Calculated properties

triclinic C15H14O4 (space group P-1) | r2SCAN+rVV10 | calculated minimum direct band gap: 3.30 eV
Dy3CuGeS7 (space group P63) | HSE06 (remark: 4f levels left out) | calculated minimum direct band gap: 2.85 eV